{"compound": "Na5HBr3F", "space_group": "Cm", "method": "GGA-PBEsol", "effective mass of electrons [m_e]": 0.76}